First-principles data

Rb3TeH (space group Pm-3m); PET-OMat-S+D3(BJ) (machine-learned potential); volume per atom 34.1 Å³ per atom
Ti3S2Te4 (space group P3m1, no. 156); BEEF-vdW; volume per atom 26.4 Å³ per atom